DFT results

r²SCAN+rVV10 gives the reaction [C4H11O3P]* + Ru(tmm)(CO)3 → [C4H11O3P]Ru(tmm)(CO)2* + CO (Ru(tmm)(CO)3 = tricarbonyl(trimethylenemethane)ruthenium) at a full inhibitor layer of butylphosphonic acid (bound by BuPO3H2 → PC4H10O3* + ½ H2; 5.7 per nm²), less one molecule per cell, on clean ruthenium (0001) surface (lateral cell area: 1.57 nm²) (remark: not checked against measurements; from a constrained structure, not a true saddle; the reference layer relaxed to a lower form) a saddle-point energy relative to the isolated reactants of 3.87 eV and a reaction barrier from the adsorbed state of 4.36 eV.

rev-vdW-DF2//r²SCAN+rVV10 gives the reaction O-H* + Ru(EtCp)2 → O-Ru(EtCp)* + EtCpH (Ru(EtCp)2 = bis(ethylcyclopentadienyl)ruthenium) at a full inhibitor layer of bis(dimethylamino)dimethylsilane (bound by SiMe2(NMe2)2 + H* → SiC4H12N* + C2H7N; 1.7 per nm²) on amorphous HfO<sub>2</sub> with 6.7 OH/nm² (lateral cell area: 1.19 nm²) (remark: not checked against measurements; a surface atom is drawn up, over an unknown barrier; an unconfirmed saddle; one patch of a glass that a learned potential made) a saddle-point energy relative to the isolated reactants of 3.03 eV, a reaction barrier from the adsorbed state of 3.70 eV and a transition-state energy difference between the inhibited and uninhibited surfaces (inhibited − uninhibited, each at its best site) of 2.21 eV.

rev-vdW-DF2//r²SCAN+rVV10 gives the reaction [C4H12NSi]* + Ru(tmm)(CO)3 → [C4H12NSi]Ru(tmm)(CO)2* + CO (Ru(tmm)(CO)3 = tricarbonyl(trimethylenemethane)ruthenium) at a full inhibitor layer of bis(dimethylamino)dimethylsilane (bound by SiMe2(NMe2)2 + H* → SiC4H12N* + C2H7N; 2.0 per nm²), less one molecule per cell, on amorphous TiO<sub>2</sub> with 4.1 OH/nm² (lateral cell area: 1.46 nm²) (remark: not checked against measurements; an unconfirmed saddle; one patch of a glass that a learned potential made) a saddle-point energy relative to the isolated reactants of 1.59 eV and a reaction barrier from the adsorbed state of 2.20 eV.

r²SCAN+rVV10 predicts that the reaction O-H* + Ru(tmm)(CO)3 → O-Ru(CO)3(tmm·H)* (Ru(tmm)(CO)3 = tricarbonyl(trimethylenemethane)ruthenium) at a full inhibitor layer of ethanol (bound by EtOH + OH* → C2H5O* + H2O; 5.6 per nm²), less one molecule per cell, on Cu<sub>2</sub>O(100) model of the Cu native oxide, with 5.6 bridging OH sites per nm² (lateral cell area: 1.43 nm²) (remark: not checked against measurements) has a saddle-point energy relative to the isolated reactants of 1.25 eV, a reaction barrier from the adsorbed state of 1.89 eV, a transition-state energy difference between the inhibited and uninhibited surfaces (inhibited − uninhibited, each at its best site) of 1.06 eV and a ΔE, separated reactants → adsorbed products of 0.68 eV.

r²SCAN+rVV10 predicts that the reaction [C4H9O3P]H* + HfI4 → [C4H9O3P]HfI3* + HI at a full inhibitor layer of butylphosphonic acid (bound by BuPO3H2 + OH* → PC4H10O3* + H2O; 3.4 per nm²) on amorphous SiO2 with 4.1 OH per nm² (1.45 nm² cell) (remark: not checked against measurements; one patch of a glass that a learned potential made; the slab has a lower form) has a saddle-point energy relative to the isolated reactants of -1.45 eV and a reaction barrier from the adsorbed state of 0.23 eV.

optB88-vdW//r²SCAN+rVV10 predicts that the reaction N-H* + HfCl4 → N-HfCl3* + HCl at a full inhibitor layer of acetic acid (bound by AcOH + NH2* → C2H3O2* + NH3; 4.3 per nm²), less one molecule per cell, on amorphous Si<sub>3</sub>N<sub>4</sub> with surface densities of 4.3 NH<sub>2</sub> and 4.3 NH per nm² (lateral cell area: 1.16 nm²) (remark: not checked against measurements; its edge-sharing tetrahedra may be unusually reactive; one patch of a glass that a learned potential made; the slab has a lower form) has a saddle-point energy relative to the isolated reactants of -0.52 eV, a reaction barrier from the adsorbed state of 1.53 eV, a transition-state energy difference between the inhibited and uninhibited surfaces (inhibited − uninhibited, each at its best site) of 0.70 eV, a ΔE, separated reactants → adsorbed products of -0.69 eV and a ΔE, separated reactants → separated products of -0.61 eV.

r²SCAN+rVV10 predicts that the reaction Ru(tmm)(CO)3 → Ru(tmm)(CO)2* + CO* (Ru(tmm)(CO)3 = tricarbonyl(trimethylenemethane)ruthenium) at a full inhibitor layer of butanethiol (bound by BuSH → C4H9S* + ½ H2; 6.1 per nm²) on clean cobalt (0001) surface (lateral cell area: 1.47 nm²) (remark: not checked against measurements; other bonds change too; the inhibitors move aside, over an unknown barrier; the top may be a constrained point on the way into the layer) has a saddle-point energy relative to the isolated reactants of 6.49 eV and a transition-state energy difference between the inhibited and uninhibited surfaces (inhibited − uninhibited, each at its best site) of 9.17 eV.

r²SCAN on r²SCAN+rVV10 geometries gives the reaction Si-N + H2 → Si-H + H-N of one molecule with one Si-N bond in a-SiOCN (11 at.% H, Si<sub>40</sub>O<sub>40</sub>N<sub>18</sub>C<sub>10</sub>H<sub>14</sub> supercell) (local environment of one typical 1.77 Å bond: 1 O, 2 N and 1 C around the attacked Si, 3 Si around the departing N, with angles of 107° and 122° to the bond at the latter) (remark: barely checked against measurements; the glass is a bond-switching model; probably about 0.2 eV too low, to judge by coupled cluster on molecules; the attacked bond doesn't fully break) a transition-state energy relative to the gas-phase molecule and pristine glass of 2.59 eV and a ΔE‡ relative to the molecule's lowest minimum beside the bond of 1.14 eV.

rev-vdW-DF2//r²SCAN+rVV10 gives the reaction [C6H6N]* + MoCl5 → Cl* + [C6H6N]MoCl4 at a full inhibitor layer of aniline (bound by aniline → C6H6N* + H*; 4.5 per nm²) on clean C54-TiSi<sub>2</sub>(001) surface (lateral cell area: 1.57 nm²) (remark: not checked against measurements; from a constrained structure, not a true saddle; the slab has a lower form) a saddle-point energy relative to the isolated reactants of 1.24 eV.

r²SCAN+rVV10 gives the reaction O-H* + Hf(NMe2)4 → O-Hf(NMe2)3* + HNMe2 (Hf(NMe2)4 = tetrakis(dimethylamido)hafnium) at a full inhibitor layer of aniline (bound by aniline + OH* → C6H6N* + H2O; 4.3 per nm²), less one molecule per cell, on amorphous InGaZnO<sub>4</sub> with 6.9 OH/nm² (lateral cell area: 1.16 nm²) (remark: not checked against measurements; one patch of a glass that a learned potential made; the slab has a lower form) a saddle-point energy relative to the isolated reactants of 0.02 eV, a reaction barrier from the adsorbed state of 0.93 eV, a transition-state energy difference between the inhibited and uninhibited surfaces (inhibited − uninhibited, each at its best site) of 2.00 eV, a ΔE, separated reactants → adsorbed products of -0.68 eV and a ΔE, separated reactants → separated products of -0.71 eV.

r²SCAN+rVV10 predicts that the reaction [C4H10O3P]H* + Hf(NEtMe)4 → [C4H10O3P]Hf(NEtMe)3* + HNEtMe (Hf(NEtMe)4 = tetrakis(ethylmethylamido)hafnium) at a full inhibitor layer of butylphosphonic acid (bound by BuPO3H2 → PC4H10O3* + ½ H2; 5.4 per nm²), less one molecule per cell, on clean tungsten (110) surface (lateral cell area: 1.48 nm²) (remark: not checked against measurements; a higher saddle may lie on the way; an unconfirmed saddle; the reference layer relaxed to a lower form) has a saddle-point energy relative to the isolated reactants of 0.41 eV and a reaction barrier from the adsorbed state of 1.12 eV.

HSE06-D3(BJ)//r²SCAN+rVV10 gives the reaction O-H* + Hf(NMe2)4 → O-Hf(NMe2)3* + HNMe2 (Hf(NMe2)4 = tetrakis(dimethylamido)hafnium) at a full inhibitor layer of ethanol (bound by EtOH + OH* → C2H5O* + H2O; 3.4 per nm²), less one molecule per cell, on amorphous MoO<sub>3</sub> with 4.1 × 10¹⁴ OH/cm² (model of Mo native oxide) (lateral cell area: 1.46 nm²) (remark: not checked against measurements; a structure isn't fully relaxed; from a constrained structure, not a true saddle; its electronic state is in doubt; may be too low, as electrons probably enter the slab's coarsely sampled conduction band; one patch of a glass that a learned potential made; the true top may be higher) a saddle-point energy relative to the isolated reactants of -2.01 eV and a reaction barrier from the adsorbed state of 0.26 eV.

r²SCAN+rVV10 gives the reaction RuO4 → RuO3* + O* at a full inhibitor layer of N,N-dimethylaniline (bound by PhNMe2 → C8H10N* + ½ H2; 2.2 per nm²) on clean (100)-oriented TiN surface (lateral cell area: 1.78 nm²) (remark: not checked against measurements; an unconfirmed saddle; its electronic state is in doubt) a saddle-point energy relative to the isolated reactants of -5.62 eV and a transition-state energy difference between the inhibited and uninhibited surfaces (inhibited − uninhibited, each at its best site) of 1.36 eV.

optB88-vdW//r²SCAN+rVV10 predicts that the reaction [C2H5O]* + MoCl5 → Cl* + [C2H5O]MoCl4 at a full inhibitor layer of ethanol (bound by EtOH + OH* → C2H5O* + H2O; 5.4 per nm²) on amorphous Al<sub>2</sub>O<sub>3</sub> with 7.2 OH/nm² (lateral cell area: 1.11 nm²) (remark: not checked against measurements; from a constrained structure, not a true saddle; one patch of a glass that a learned potential made; the slab has a lower form) has a saddle-point energy relative to the isolated reactants of -0.65 eV and a reaction barrier from the adsorbed state of 0.48 eV.

optB88-vdW//r²SCAN+rVV10 predicts that the reaction [C4H10O3P]H* + MoCl5 → [C4H10O3P]MoCl4* + HCl at a full inhibitor layer of butylphosphonic acid (bound by BuPO3H2 + OH* → PC4H10O3* + H2O; 4.5 per nm²), less one molecule per cell, on hydroxylated monoclinic ZrO<sub>2</sub>(-111) facet bearing 4.5 bridging OH groups per square nanometer (lateral cell area: 1.33 nm²) (remark: not checked against measurements; an unconfirmed saddle; the reference layer relaxed to a lower form) has a saddle-point energy relative to the isolated reactants of -0.01 eV and a reaction barrier from the adsorbed state of 0.90 eV.

r²SCAN on r²SCAN+rVV10 geometries predicts that the reaction Si-C + NH3 → Si-NH2 + H-C of one molecule with one Si-C bond in organosilicate glass (SiCOH) with 25% of the bridging O atoms replaced by CH<sub>2</sub> (Si<sub>32</sub>C<sub>16</sub>O<sub>48</sub>H<sub>32</sub> supercell) (one representative site, d(Si–C) = 1.85 Å, attacked Si bound to 2 O + 2 C, leaving C to 2 H + 2 Si, ∠Si–C–X = 110°, 110°, 111°) (remark: barely checked against measurements; the glass is a bond-switching model; probably about 0.2 eV too low, to judge by coupled cluster on molecules) has a transition-state energy relative to the gas-phase molecule and pristine glass of 2.35 eV and a ΔE‡ relative to the molecule's lowest minimum beside the bond of 2.65 eV.

r²SCAN on r²SCAN+rVV10 geometries predicts that the reaction Si-CH3 + H2 → Si-H + CH4 of one molecule with one Si-CH3 bond in porous organosilicate glass (SiCOH) with two methyl groups to three Si (modelled as Si27C18O45H54) (lowest found in a search over such bonds) (remark: barely checked against measurements; the glass is a bond-switching model; probably about 0.2 eV too low, to judge by coupled cluster on molecules) has a transition-state energy relative to the gas-phase molecule and pristine glass of 2.96 eV.

optB88-vdW//r²SCAN+rVV10 predicts that the reaction O-H* + Ru(tmm)(CO)3 → O-Ru(CO)3(tmm·H)* (Ru(tmm)(CO)3 = tricarbonyl(trimethylenemethane)ruthenium) at a full inhibitor layer of bis(dimethylamino)dimethylsilane (bound by SiMe2(NMe2)2 + H* → SiC4H12N* + C2H7N; 3.1 per nm²) on amorphous Ta<sub>2</sub>O<sub>5</sub> with 4.7 OH/nm² (lateral cell area: 1.27 nm²) (remark: not checked against measurements; from a constrained structure, not a true saddle; one patch of a glass that a learned potential made; the slab has a lower form; the true top may be higher) has a saddle-point energy relative to the isolated reactants of 2.03 eV, a reaction barrier from the adsorbed state of 2.61 eV and a transition-state energy difference between the inhibited and uninhibited surfaces (inhibited − uninhibited, each at its best site) of 1.97 eV.

rev-vdW-DF2//r²SCAN+rVV10 predicts that the reaction [CH3S]* + Hf(NMe2)4 → NMe2* + [CH3S]Hf(NMe2)3 (Hf(NMe2)4 = tetrakis(dimethylamido)hafnium) at a full inhibitor layer of methanethiol (bound by MeSH → CH3S* + ½ H2; 6.1 per nm²), less one molecule per cell, on clean copper (111) surface (lateral cell area: 1.48 nm²) (remark: not checked against measurements) has a saddle-point energy relative to the isolated reactants of 0.29 eV, a reaction barrier from the adsorbed state of 0.62 eV, a ΔE, separated reactants → adsorbed products of 0.00 eV and a ΔE, separated reactants → separated products of 1.04 eV.

r²SCAN+rVV10 predicts that the reaction MoO2Br2 → MoO2Br2* (in which the surface's N-H bond parts) on AlN(0001) fully covered by NH<sub>2</sub> and NH<sub>3</sub> in a 3:1 ratio, one per top Al site (lateral cell area: 1.00 nm²) (remark: this method missed its lab check on barriers; the polar slab has an unscreened field) has a saddle-point energy relative to the isolated reactants of -0.03 eV.

rev-vdW-DF2 on r²SCAN+rVV10 geometries gives the reaction B-C + NH3 → B-NH2 + H-C of one molecule with one B-C bond in amorphous SiBCN with 8% H (modelled as Si28B24N54C8H10) (at one 1.72 Å bond picked for a low transition state, with the attacked B bonded to 1 N and 2 C, and the leaving C to 4 B at angles of 87°, 109° and 119° to the bond) (remark: barely checked against measurements; the glass is a bond-switching model; this glass's gap and easiest reactions may be those of defects; probably about 0.2 eV too low, to judge by coupled cluster on molecules) a transition-state energy relative to the gas-phase molecule and pristine glass of 0.04 eV and a ΔE‡ relative to the molecule's lowest minimum beside the bond of 1.24 eV.

r²SCAN on r²SCAN+rVV10 geometries gives the reaction Si-O + HF → Si-F + H-O of one molecule with one Si-O bond in a-Si<sub>4</sub>O<sub>5</sub>N<sub>2</sub> (at one 1.65 Å bond in a bridge with Si–O–Si angle 91°, chosen for an energetically low product, nearest neighbours 2 O and 2 N for the attacked Si and 2 Si for the leaving O) (remark: barely checked against measurements; a learned potential made the glass; probably about 0.2 eV too low, to judge by coupled cluster on molecules; the attacked bond doesn't fully break) a transition-state energy relative to the gas-phase molecule and pristine glass of 0.48 eV and a ΔE‡ relative to the molecule's lowest minimum beside the bond of 0.46 eV.

rev-vdW-DF2 on r²SCAN+rVV10 geometries gives the reaction Si-CH3 + H2 → Si-H + CH4 of one molecule with one Si-CH3 bond in organosilicate glass (SiCOH) with CH3/Si = 1/3 (Si<sub>30</sub>C<sub>10</sub>O<sub>55</sub>H<sub>30</sub> model) (one representative site, d(Si–C) = 1.83 Å, attacked Si bound to 3 O + 1 C, leaving C to 3 H + 1 Si, ∠Si–C–X = 109°, 111°, 113°) (remark: barely checked against measurements; the glass is a bond-switching model; other bonds change too; probably about 0.2 eV too low, to judge by coupled cluster on molecules) a transition-state energy relative to the gas-phase molecule and pristine glass of 2.94 eV and a ΔE‡ relative to the molecule's lowest minimum beside the bond of 3.00 eV.